{"compound": "diffusion of the Si self-interstitial along the Σ9 (221)[1-10] symmetric tilt grain boundary in fluorite CoSi2", "method": "DFT (PBEsol)", "remark": "not checked against measurements; the defect's lowest form includes an antisite, and might come apart", "segregation energy from the same defect in bulk CoSi2 (negative if bound) [eV]": -0.64}